First-principles data

Crystal, Theory, Sc z-coordinate relative to the top atoms of the clean slab (positive towards vacuum) [Å], off-site displacement of Sc [Å], Distance between Sc and the closest Rh atom [Å], QTAIM charge of Sc [e], Largest atomic displacement in the host lattice [Å]
substitutional Sc atom in the top layer of Rh(111), rev-vdW-DF2, 0.33, 0.33, 2.73, 1.46, 0.03